Within PBEsol, ordered Hf0.5Ti0.5O2 (space group C2/m, #12) (+0.8% biaxial strain in the (001) plane) is found to have a volume of 13 Å³ per atom.

SnSi3C2Ge2 (space group Pm, #6) was studied in SevenNet-l3i5 (machine-learned potential) (remark: doubtful: it relaxed to a cell whose proportions differ from the given one's by over 8%), where its volume equals 17 Å³ per atom.

ordered HfS1.75Se0.25 (space group P3m1, #156) (-2.25% biaxial strain in the (0001) plane) was studied in PBE+D3(BJ), where its volume equals 21 Å³ per atom.

Within PET-MAD-S 1.6 (machine-learned potential), NiCoSi4 (space group P4/mmm, #123) (-2% biaxial strain in the (001) plane) is found to have a volume of 12 Å³ per atom.